First-principles data

PBEsol run on Hf2Cd (I4/mmm) (remark: without LO-TO splitting) finished: highest-frequency Γ mode without LO–TO splitting = 142 1/cm
LDA run on ordered Cd0.5Hg0.5S (#156), +0.8% biaxial strain parallel to (10-10) (remark: without LO-TO splitting) finished: highest-frequency Γ mode without LO–TO splitting = 307 1/cm